Simulation summary

Na3Fe6Co18SiP14 (Cmm2) | DFT-r2SCAN | ρ_calc: 6.27 g/cm³ | energy above the convex hull of competing phases: 76 meV/atom | cohesive energy (E_coh): 4.41 eV/atom | total DOS at the Fermi energy: 0.49 per eV per atom